Computed values

We ran r2SCAN on ordered K0.5Li0.5Ta0.5Nb0.5O3 in C2 (remark: doubtful) and found that its direction-averaged hole mass mh (harmonic mean) is 1.709 m_0.

When ordered InP0.4As0.6 in Imm2 is calculated with LAK, the direction-averaged hole mass mh (harmonic mean) is 0.152 m_0.

We ran r2SCAN+D3(BJ)-ATM on LaY3Al4O12 in Im-3m and found that its direction-averaged hole mass mh (harmonic mean) is 0.796 m_0 and its maximum phonon frequency at Γ (simulation cell) is 820.5 cm^-1.

We ran optB88-vdW on ZnSiN2 in R3m and found that its direction-averaged hole mass mh (harmonic mean) is 0.635 m_0.

When rock-salt RbCl in Fm-3m is calculated with PBE+D3, the direction-averaged hole mass mh (harmonic mean) is 1.832 m_0.

We ran PBE+D4 on Cd3F2Br4 in I4/mmm (remark: doubtful) and found that its direction-averaged hole mass mh (harmonic mean) is 1.556 m_0.

We ran LDA on YScSi3N4O3 in Cmm2 and found that its direction-averaged hole mass mh (harmonic mean) is 1.443 m_0.

We ran PBEsol on Zn7CdS2Se2Te4 in Pm and found that its direction-averaged hole mass mh (harmonic mean) is 0.189 m_0 and its enthalpy of mixing ΔH_mix from the R3m end members Cd4SSeTe2 and Zn4SSeTe2 is 7.196 meV per atom.

When Zn6Se2STe3 in P31m is calculated with PBEsol, the direction-averaged hole mass mh (harmonic mean) is 0.215 m_0, the arithmetic mean of the Voigt and Reuss shear moduli is 25.84 GPa, the VRH-averaged elastic modulus E is 67.39 GPa, the maximum phonon frequency at Γ (simulation cell) is 297.6 cm^-1 and the enthalpy of mixing ΔH_mix from the P3m1 end members Zn2SeTe and Zn2STe is -1.542 meV per atom.

We ran PBE on ordered Mg0.75Zn0.25SiO3 in C2 (remark: doubtful) and found that its direction-averaged hole mass mh (harmonic mean) is 4.496 m_0.

When ordered InSe0.5S0.5 in P-3m1 is calculated with LDA, the direction-averaged hole mass mh (harmonic mean) is 0.123 m_0.

When a two-dimensional structure of hexagonal CdH2O2 (4 layers) is calculated with r2SCAN (remark: doubtful), the direction-averaged hole mass mh (harmonic mean) is 1.063 m_0.